{"compound": "transfer of the cyclo-CCHCHCHCHCH ligand from the Ru adatom of Ru(cyclo-CCHCHCHCHCH)* to the Ru(10-11) surface", "method": "rev-vdW-DF2", "Ru–C distance in the transition state, breaking bond [angstrom]": 2.62, "transition-state imaginary-mode wavenumber with immobile slab atoms, sign dropped [1/cm]": 92, "transition-state net Bader charge of the adsorbate [e]": -0.62, "ZPE correction to Ea,fwd [eV]": -0.07}